DFT results

Q: What does rev-vdW-DF2 give for the band of the Rh-C stretch of C bonded to Ni, O and Rh (mixed with the skeletal bend at Ni bonded to three C and three Rh; one mode per cell) at the reacting site after the step Ni(CO)4 → Ni(CO)3* + CO* on bare Rh(111) surface (1.0 nm² cell) (remark: not checked against measurements; the product may have lower forms)?
A: The infrared intensity I_⊥ (per cell, field perpendicular to the surface plane) is 1.7 km/mol.

Task: estimate the rev-vdW-DF2 result for *HCHO → *HCO + *H on (CH3)3CN*-precovered Mo(110), 2.9 (CH3)3CN* nm⁻² (1.75 nm² cell) (remark: this method missed its lab check on clean surfaces' barriers; the clean surface's cell may differ in width).
Answer: change in transition-state energy from the clean surface, with both energies relative to the gas 0.18 eV

Task: estimate the HSE06 ΔSCF on r²SCAN+rVV10 geometries result for a surface Zr atom (bonded to 6 O, and to N of the adsorbate; 1.6 Å below the adsorbate-free surface's top heavy atom) beside intact adsorbed NF3 on ZrO2(-111) (monoclinic, hydroxylated, bridging OH at 4.5 nm⁻²) (coverage 0.75 per nm²) (remark: its lab check passed, but had no case like this; at best metastable, as a reacted form is lower; less sure for a transition metal in a compound).
Answer: zirconium 3d5/2 core-electron binding energy shift (ΔCEBE) from the same level in the substrate -0.24 eV

Q: What does DD-PBE0 on HSE06 geometries give for N_B–B_N in hexagonal boron nitride (at the measured lattice, charge +1, spin 1/2, about Cs symmetry, nucleus: B with 3 N at 1.37 to 1.45 Å, 1.45 Å from the atom with the most spin)?
A: The ¹¹B isotropic HFCC is -9.41 MHz, the axial part b of the boron-11 hyperfine tensor (where A∥ = a + 2b) is -1.64 MHz, the nuclear quadrupole coupling constant of ¹¹B is 3.74 MHz and the ∫(ρ↑ − ρ↓) dV over the atom's Voronoi cell is 0.017 electrons.

Q: What does DFT-r2SCAN give for V_O in a-In-Ga-Zn-O (In:Ga:Zn = 2:1:1) (171-atom sample no. 2) (remark: a learned potential made the glass; not checked against measurements; corrected for the glass's own relaxation)?
A: The long-range E_m from the lowest-energy site in the +2 charge state is 1.25 eV.

Q: What does r²SCAN + transition-state theory give for an O vacancy holding two H in amorphous In-Ga-Zn oxide (In:Ga:Zn = 1:1:2) (mean over sites) (remark: a learned potential made the glass; not checked against measurements; in r2SCAN it would probably ionise first at some sites)?
A: The log10 rate constant (s⁻¹) for the lowest-barrier formation of H2 from two metal-bound H, q = 0, T = 100 °C is -0.6 and the log10 rate constant (s⁻¹) for the lowest-barrier formation of H2 from two metal-bound H, q = 0, T = 250 °C is 3.4.

Task: estimate the DFT-HSE06 result for H interstitial in amorphous In-W-O (In:W = 14:1) (remark: a learned potential made the glass; not checked against measurements; the RPA puts such levels lower in energy; single trapped electrons weren't searched, and may be lower in hybrids; some of its traps are shallow in r2SCAN, and may ionise in a larger cell).
Answer: std. dev. over samples of the +1/-1 transition energy level, most stable site for each charge 0.16 eV

Q: What does DFT-r2SCAN give for anatase TiO2 (I41/amd) with Si at 6.25% of the Ti positions and a dopant density of 1.8 × 10²¹ /cm³ (periodic array of neutral dopants, at the undoped r2SCAN lattice, no spin-orbit coupling) (remark: not checked against measurements)?
A: The energy shift upon doping of the lowest component of the split valence band maximum is -0.039 eV, the spectral weight w of the lowest-lying state split from the VB edge is 53 %, the energy shift upon doping of the second-lowest component of the split valence band maximum is 0.208 eV and the spectral weight (SW) of the second lowest of the levels split from the top of the valence band is 41 %.